Crystal & System & Functional & Remark & Result \\
\hline
Σ5 (210)[001] symmetric tilt coincidence-site-lattice boundary in CsCl-type RuAl with Co occupying the Ru site & Ru substitutional site, 1.5 Å off the boundary plane, 1 solute/1.19 nm² & r2SCAN & not checked against measurements & solute segregation energy, referenced to a substitutional site in bulk RuAl (negative values favour segregation) 0.03 eV \\
amorphous In-Zn-O with In:Zn = 2:1 & O atom (bonded to 1 In and 2 Zn at 1.90 to 2.13 Å), no defects, quench #3 & LAK on r²SCAN geometries & such values missed their lab check; a learned potential made the glass & electric quadrupole coupling constant C_Q of the O-17 nucleus 3.87 MHz \\